{"formula": "Hf₂SSeTe₂", "sg": "P3m1, trigonal", "case": "As replacing S (As(S)), substitution level 1/4", "xc": "PBE+D3(BJ)", "substitution energy [eV]": 2.02}